DFT results

amorphous indium-gallium oxide (1:1 In:Ga), O atom (neighbours Ga at 1.82 Å (which has 4 O), Ga at 1.87 Å (5 O), In at 2.19 Å (5 O); 2.65 Å from the defect) at interstitial H (charge -1; as H on metal; nearest metals In at 1.8 Å, Ga at 2.9 Å, Ga at 3.0 Å, Ga at 3.2 Å and Ga at 3.3 Å) by LAK on r2SCAN geometries (remark: such values missed their lab check; a learned potential made the glass; usually not the lowest form at this charge; the sign means little, as η is near 1) => C_Q (e²qQ/h) of ¹⁷O -5.39 MHz, asymmetry parameter of the nuclear quadrupole interaction 0.98
amorphous In-Ga-Zn-O (In:Ga:Zn = 2:3:1), O atom (bonded to 1 In and 2 Ga; to 2 In and 2 Ga without the defect; 3.85 Å from the defect) at an O vacancy (charge +2; the missing O was bonded to 2 In and 1 Ga; nearest metals In at 2.1 Å, In at 2.4 Å, Ga at 2.8 Å, Ga at 3.1 Å and Zn at 3.3 Å) by r2SCAN meta-GGA (remark: such values missed their lab check; a learned potential made the glass; includes a lasting rearrangement of the glass) => C_Q (e²qQ/h) of ¹⁷O 4.94 MHz, asymmetry parameter of the nuclear quadrupole interaction 0.66
amorphous In-Ga-Zn-O (In:Ga:Zn = 2:1:3), O atom (bonded to 1 In and 3 Zn; 3.21 Å from the defect) at an O vacancy (charge 0; the missing O was bonded to 1 In and 3 Zn; nearest metals In at 1.4 Å, Zn at 1.9 Å, Zn at 2.0 Å, Zn at 2.2 Å and Zn at 3.2 Å) by r2SCAN meta-GGA (remark: such values missed their lab check; a learned potential made the glass) => C_Q (e²qQ/h) of ¹⁷O 2.69 MHz, asymmetry parameter of the nuclear quadrupole interaction 0.42
am-Ga2O3, O atom (bonded to 3 Ga; 2.78 Å from the defect) at an O vacancy (charge 0; the missing O was bonded to 3 Ga; nearest metals Ga at 1.4 Å, Ga at 1.8 Å, Ga at 2.2 Å, Ga at 2.8 Å and Ga at 3.0 Å) by HSE06 on r2SCAN geometries (remark: such values missed their lab check; a learned potential made the glass) => C_Q (e²qQ/h) of ¹⁷O 5.25 MHz
amorphous In-Ga oxide (In:Ga = 1:5), O atom (bonded to 1 In and 2 Ga; 2.88 Å from the defect) at an O vacancy holding one H (charge +1; as H on metal; the missing O was bonded to 3 Ga; nearest metals Ga at 1.9 Å, Ga at 2.1 Å, Ga at 2.4 Å, Ga at 3.4 Å and Ga at 3.6 Å) by HSE06 on r2SCAN geometries (remark: such values missed their lab check; a learned potential made the glass; includes a lasting rearrangement of the glass) => C_Q (e²qQ/h) of ¹⁷O 6.53 MHz
amorphous In-Ga-Zn-O (In:Ga:Zn = 1:4:1), O atom (bonded to 2 Ga and 2 Zn; to 1 Ga and 2 Zn without the defect; 3.75 Å from the defect) at an O vacancy holding one H (charge +1; as H on metal; the missing O was bonded to 1 In, 1 Ga and 1 Zn; nearest metals Ga at 2.1 Å, Zn at 2.1 Å, In at 2.7 Å, Ga at 2.7 Å and Zn at 3.1 Å) by HSE06 on r2SCAN geometries (remark: such values missed their lab check; a learned potential made the glass; the sign means little, as η is near 1) => C_Q (e²qQ/h) of ¹⁷O -2.95 MHz
amorphous In-Zn oxide (In:Zn = 2:1), O atom (neighbours In at 2.02 Å (which has 5 O), In at 2.11 Å (6 O), In at 2.12 Å (6 O); 2.58 Å from the defect) at interstitial H (charge -1; as H on metal; nearest metals In at 1.8 Å, In at 2.1 Å, In at 2.4 Å, Zn at 3.0 Å and Zn at 3.1 Å) by HSE06 on r2SCAN geometries (remark: such values missed their lab check; a learned potential made the glass; usually not the lowest form at this charge) => C_Q (e²qQ/h) of ¹⁷O 4.72 MHz, asymmetry parameter of the nuclear quadrupole interaction 0.48
amorphous gallium-zinc oxide (1:1 Ga:Zn), O atom (bonded to 3 Ga; 2.96 Å from the defect) at an O vacancy with one H 3.9 Å away (charge -1; as H on metal; the missing O was bonded to 3 Ga; the metals nearest to the vacant site are Ga at 1.3 Å, Ga at 1.5 Å, Zn at 1.8 Å, Zn at 3.2 Å and Zn at 3.3 Å) by HSE06 on r2SCAN geometries (remark: such values missed their lab check; a learned potential made the glass; metals trap two of the electrons) => C_Q (e²qQ/h) of ¹⁷O 5.35 MHz
amorphous In-Ga-Zn-O (In:Ga:Zn = 5:1:3), O atom (bonded to 4 In; 3.38 Å from the defect) at an O vacancy (charge +2; the missing O was bonded to 2 In and 1 Ga; nearest metals In at 1.4 Å, In at 2.5 Å, Zn at 2.9 Å, Ga at 3.0 Å and Zn at 3.3 Å) by r2SCAN meta-GGA (remark: such values missed their lab check; a learned potential made the glass; includes a lasting rearrangement of the glass; the sign means little, as η is near 1) => C_Q (e²qQ/h) of ¹⁷O -0.99 MHz, asymmetry parameter of the nuclear quadrupole interaction 0.91
amorphous In-Zn oxide (In:Zn = 1:5), O atom (bonded to 1 In and 3 Zn; 2.98 Å from the defect) at an O vacancy holding one H (charge -1; as H on metal; the missing O was bonded to 1 In and 3 Zn; nearest metals Zn at 1.9 Å, Zn at 2.0 Å, Zn at 2.1 Å, In at 2.6 Å and Zn at 3.1 Å) by LAK on r2SCAN geometries (remark: such values missed their lab check; a learned potential made the glass; metals trap two of the electrons, and in HSE06 such forms are almost never as stable as charge +1) => C_Q (e²qQ/h) of ¹⁷O -2.06 MHz
amorphous In-Ga-Zn-O (In:Ga:Zn = 3:1:1), O atom (bonded to 3 In and 1 Zn; 3.38 Å from the defect) at interstitial H (charge -1; as H on metal; nearest metals Zn at 1.6 Å, In at 2.3 Å, In at 2.6 Å, Zn at 3.7 Å and Ga at 3.7 Å) by LAK on r2SCAN geometries (remark: such values missed their lab check; a learned potential made the glass; usually not the lowest form at this charge; includes a lasting rearrangement of the glass) => C_Q (e²qQ/h) of ¹⁷O -2.15 MHz
amorphous indium-zinc oxide (5:1 In:Zn), O atom (bonded to 2 In and 1 Zn at 1.85 to 2.15 Å), defect-free, melt-quenched sample 4 by HSE06 on r2SCAN geometries (remark: such values missed their lab check; a learned potential made the glass) => C_Q (e²qQ/h) of ¹⁷O 3.83 MHz
amorphous indium-zinc oxide (1:2 In:Zn), O atom (bonded to 4 Zn; 2.93 Å from the defect) at an O vacancy holding one H (charge +1; as H on metal; the missing O was bonded to 2 In and 2 Zn; nearest metals Zn at 1.9 Å, In at 2.3 Å, Zn at 2.6 Å, In at 2.7 Å and Zn at 3.1 Å) by r2SCAN meta-GGA (remark: such values missed their lab check; a learned potential made the glass) => C_Q (e²qQ/h) of ¹⁷O -3.67 MHz, asymmetry parameter of the nuclear quadrupole interaction 0.72
amorphous In-Ga-Zn-O (In:Ga:Zn = 1:3:2), O atom (bonded to 1 In and 3 Zn; 2.86 Å from the defect) at an O vacancy holding one H (charge +1; as H on metal; the missing O was bonded to 1 Ga and 3 Zn; nearest metals Zn at 1.9 Å, Zn at 1.9 Å, Ga at 2.4 Å, Zn at 3.0 Å and Ga at 3.4 Å) by HSE06 on r2SCAN geometries (remark: such values missed their lab check; a learned potential made the glass) => C_Q (e²qQ/h) of ¹⁷O 3.11 MHz
amorphous gallium-zinc oxide (1:5 Ga:Zn), O atom (bonded to 1 Ga and 3 Zn; 3.13 Å from the defect) at an O vacancy (charge 0; the missing O was bonded to 1 Ga and 2 Zn; nearest metals Ga at 1.5 Å, Zn at 1.5 Å, Zn at 2.2 Å, Zn at 3.2 Å and Zn at 3.6 Å) by r2SCAN meta-GGA (remark: such values missed their lab check; a learned potential made the glass) => C_Q (e²qQ/h) of ¹⁷O 1.61 MHz, asymmetry parameter of the nuclear quadrupole interaction 0.75
amorphous indium-gallium oxide (2:1 In:Ga), O atom (bonded to 2 In and 1 Ga at 1.97 to 2.14 Å), defect-free, melt-quenched sample 3 by HSE06 on r2SCAN geometries (remark: such values missed their lab check; a learned potential made the glass) => C_Q (e²qQ/h) of ¹⁷O 4.34 MHz
amorphous indium-gallium oxide (1:2 In:Ga), O atom (bonded to 2 In and 1 Ga; 2.51 Å from the defect) at interstitial H (charge +1; as a hydroxyl; nearest metals Ga at 2.3 Å, In at 2.6 Å, In at 2.6 Å, Ga at 2.7 Å and Ga at 2.7 Å) by HSE06 on r2SCAN geometries (remark: such values missed their lab check; a learned potential made the glass) => C_Q (e²qQ/h) of ¹⁷O 5.60 MHz
amorphous In-Ga-Zn-O (In:Ga:Zn = 1:2:1), O atom (bonded to 1 Ga and 2 Zn; 3.99 Å from the defect) at an O vacancy (charge 0; the missing O was bonded to 1 In, 1 Ga and 1 Zn; nearest metals Ga at 1.6 Å, Zn at 1.8 Å, In at 2.5 Å, Zn at 3.2 Å and Ga at 3.3 Å) by LAK on r2SCAN geometries (remark: such values missed their lab check; a learned potential made the glass) => C_Q (e²qQ/h) of ¹⁷O 4.84 MHz
amorphous Ga-Zn oxide (Ga:Zn = 2:1), O atom (bonded to 2 Ga and 2 Zn; 3.94 Å from the defect) at interstitial H (charge +1; as a hydroxyl; nearest metals Ga at 2.3 Å, Zn at 2.5 Å, Zn at 2.5 Å, Ga at 2.9 Å and Ga at 3.1 Å) by HSE06 on r2SCAN geometries (remark: such values missed their lab check; a learned potential made the glass) => C_Q (e²qQ/h) of ¹⁷O -3.55 MHz
a-InGaZnO4 cooled at a rate of 3 × 10¹² K/s, O atom (bonded to 3 In; 3.54 Å from the defect) at an O vacancy holding one H (charge -1; as H on metal; the missing O was bonded to 1 In, 1 Ga and 2 Zn; nearest metals Zn at 1.3 Å, Ga at 1.9 Å, Zn at 1.9 Å, In at 2.6 Å and Ga at 3.2 Å) by LAK on r2SCAN geometries (remark: such values missed their lab check; a learned potential made the glass; it may ionize in a larger cell; metals trap two of the electrons, and in HSE06 such forms are almost never as stable as charge +1) => C_Q (e²qQ/h) of ¹⁷O 3.65 MHz
amorphous Ga-Zn oxide (Ga:Zn = 5:1), O atom (bonded to 2 Ga and 1 Zn at 1.82 to 2.06 Å) (the higher in coupling of 2 such), defect-free, quenched sample 4 by r2SCAN meta-GGA (remark: such values missed their lab check; a learned potential made the glass) => C_Q (e²qQ/h) of ¹⁷O 4.52 MHz, asymmetry parameter of the nuclear quadrupole interaction 0.29
amorphous In-Ga-Zn-O (In:Ga:Zn = 3:2:1), O atom (bonded to 2 In and 2 Ga at 1.88 to 2.29 Å), defect-free, melt-quenched sample 7 by r2SCAN meta-GGA (remark: such values missed their lab check; a learned potential made the glass) => C_Q (e²qQ/h) of ¹⁷O 3.29 MHz, asymmetry parameter of the nuclear quadrupole interaction 0.18
amorphous In-Ga-Zn-O (In:Ga:Zn = 10:1:1), O atom (bonded to 3 In and 1 Zn; 3.85 Å from the defect) at an O vacancy with one H 3.1 Å away (charge -1; as H on metal; the missing O was bonded to 4 In; the metals nearest to the vacant site are In at 1.7 Å, In at 1.9 Å, In at 2.2 Å, In at 3.1 Å and In at 3.7 Å) by HSE06 on r2SCAN geometries (remark: such values missed their lab check; a learned potential made the glass; it may ionize in a larger cell; metals trap two of the electrons, and in HSE06 such forms are almost never as stable as charge +1) => C_Q (e²qQ/h) of ¹⁷O -3.05 MHz
amorphous In-Ga-Zn-O (In:Ga:Zn = 2:1:2), O atom (bonded to 1 In and 2 Zn; 3.53 Å from the defect) at an O vacancy holding one H (charge -1; as H on metal; the missing O was bonded to 1 In, 1 Ga and 1 Zn; nearest metals Ga at 1.5 Å, Zn at 1.9 Å, In at 2.0 Å, Zn at 3.4 Å and Zn at 3.7 Å) by LAK on r2SCAN geometries (remark: such values missed their lab check; a learned potential made the glass; it may ionize in a larger cell; metals trap two of the electrons, and in HSE06 such forms are almost never as stable as charge +1) => C_Q (e²qQ/h) of ¹⁷O 4.42 MHz
amorphous In-Ga-Zn-O (In:Ga:Zn = 4:1:1), O atom (bonded to 2 In and 1 Zn; 3.12 Å from the defect) at an O vacancy holding one H (charge +1; as H on metal; the missing O was bonded to 3 In and 1 Zn; nearest metals In at 2.2 Å, In at 2.3 Å, Zn at 2.5 Å, In at 2.6 Å and Ga at 3.3 Å) by LAK on r2SCAN geometries (remark: such values missed their lab check; a learned potential made the glass) => C_Q (e²qQ/h) of ¹⁷O 4.95 MHz
amorphous Ga-Zn oxide (Ga:Zn = 1:2), O atom (bonded to 2 Ga and 1 Zn at 1.88 to 1.94 Å), defect-free, quenched sample 4 by HSE06 on r2SCAN geometries (remark: such values missed their lab check; a learned potential made the glass) => C_Q (e²qQ/h) of ¹⁷O 5.54 MHz
amorphous In-Ga-Zn-O (In:Ga:Zn = 5:1:6), O atom (bonded to 2 In and 1 Zn at 1.94 to 2.18 Å), defect-free, melt-quenched sample 5 by HSE06 on r2SCAN geometries (remark: such values missed their lab check; a learned potential made the glass) => C_Q (e²qQ/h) of ¹⁷O 3.31 MHz
amorphous indium-zinc oxide (1:1 In:Zn), O atom (bonded to 4 In; 3.53 Å from the defect) at interstitial H (charge -1; as H on metal; nearest metals Zn at 1.7 Å, In at 1.9 Å, Zn at 2.9 Å, Zn at 3.3 Å and Zn at 3.4 Å) by HSE06 on r2SCAN geometries (remark: such values missed their lab check; a learned potential made the glass; usually not the lowest form at this charge; includes a lasting rearrangement of the glass) => C_Q (e²qQ/h) of ¹⁷O 2.85 MHz
amorphous In-Ga-Zn oxide (In:Ga:Zn = 1:1:2), O atom (bonded to 2 In and 1 Zn; 3.43 Å from the defect) at an O vacancy holding two H (charge +2; as one H on metal and a hydroxyl; the missing O was bonded to 2 In and 2 Zn; nearest metals Zn at 1.9 Å, In at 2.2 Å, In at 2.5 Å, Zn at 2.6 Å and Ga at 3.3 Å) by LAK on r2SCAN geometries (remark: such values missed their lab check; a learned potential made the glass) => C_Q (e²qQ/h) of ¹⁷O 3.82 MHz
amorphous In-Ga-Zn-O (In:Ga:Zn = 1:3:6), O atom (bonded to 4 Zn at 1.97 to 2.07 Å), defect-free, melt-quenched sample 5 by r2SCAN meta-GGA (remark: such values missed their lab check; a learned potential made the glass) => C_Q (e²qQ/h) of ¹⁷O -2.98 MHz, asymmetry parameter of the nuclear quadrupole interaction 0.21